Simulation summary

[DFT-LDA] RbSc₂Cl₇ (space group Cmmm, #65), (001) biaxial strain, ε = -1.5%: strain energy = 4.301 meV atom⁻¹, direction-averaged in-plane stress σip (positive for tension) = -1.938 GPa